DFT results

crystal; space group; case; theory; computed VBM–CBM gap [eV]
Ba₃RuO₇; #127; start: HSE06; GW (G0W0@HSE06); 0.41